DFT results

Within r²SCAN, the (031) surface of LiGa2 (space group Imma) (remark: perhaps lowered by a distortion) is found to have a surface energy γ of 0.61 J m⁻². A (0001) slab of PtGa (space group P6/mmm) was studied in r²SCAN, where its surface energy γ equals 1.11 J m⁻². Within r²SCAN, the (001) surface of Sr2Bi2ZnTi3O12 (space group Cmm2) (remark: may be polar) is found to have a surface energy γ of 0.99 J m⁻². A (101̄1) slab of anti-NiAs-type RhB was studied in r²SCAN, where its surface energy γ equals 2.03 J m⁻². A (101̄3) slab of CoBO₃ (space group P3̄1c) (ISPIN = 1) was studied in r²SCAN (remark: may be polar), where its surface energy γ equals 1.64 J m⁻². A (211) slab of epsilon-Ti₂N was studied in r²SCAN, where its surface energy γ equals 2.66 J m⁻². Within r²SCAN, a (111) slab of Ta₈MoGa₂Sn (space group P4₂/mmc) is found to have a surface energy γ of 2.25 J m⁻². Within r²SCAN, the (201) surface of Y3AlC3 (space group Pnma) is found to have a surface energy γ of 1.33 J m⁻². A (110) slab of NbTe₃Br (space group C2/c) was studied in r2SCAN+rVV10, where its surface energy γ equals 0.17 J m⁻². Within r²SCAN, a (111) slab of C49 TiSi₂ (space group Cmcm) is found to have a surface energy γ of 1.68 J m⁻². The (111) surface of LuTiTaO6 (space group P21/c) was studied in r²SCAN, where its surface energy γ equals 1.34 J m⁻². A (010) slab of GaAs₅ (space group Pna2₁) was studied in r2SCAN+rVV10, where its surface energy γ equals 0.21 J m⁻². A (101̄3) slab of Ba₂PtIn₂BiAs₂ (space group P3m1) was studied in r2SCAN+rVV10, where its surface energy γ equals 0.71 J m⁻². Within r²SCAN, the (110) surface of Ca4YO5 (space group I4/m) is found to have a surface energy γ of 0.86 J m⁻². Within r2SCAN+rVV10, a (111̄) slab of (NO)(PF₆) (space group P2₁) is found to have a surface energy γ of 0.20 J m⁻². A (101) slab of Cd₃In₄Al (space group I4/mmm) was studied in r2SCAN+rVV10, where its surface energy γ equals 0.56 J m⁻². Within r²SCAN, the (11-21) surface of Sr2AlRhO6 (space group P63/mmc) (remark: perhaps lowered by a distortion) is found to have a surface energy γ of 1.15 J m⁻². The (110) surface of CuAlO2 (space group Pna21) was studied in r²SCAN, where its surface energy γ equals 1.14 J m⁻². Within r²SCAN, a (102̄) slab of AgBi₃O₆ (space group P2₁/c) (remark: may be polar) is found to have a surface energy γ of 0.73 J m⁻². The (20-23) surface of V4CAs3 (space group P63/mmc) was studied in r²SCAN, where its surface energy γ equals 1.75 J m⁻². Within r²SCAN, a (201) slab of Li₂MgGa (space group P4/nmm) is found to have a surface energy γ of 0.83 J m⁻². The (110) surface of Na2YSbO (space group P4/mmm) was studied in r²SCAN, where its surface energy γ equals 0.74 J m⁻². Within r²SCAN, a (100) slab of ScRh₂In (space group I4/mmm) is found to have a surface energy γ of 1.69 J m⁻². A (516̄0) slab of BaW₆Te₆ (space group P6̄) was studied in r2SCAN+rVV10, where its surface energy γ equals 0.38 J m⁻².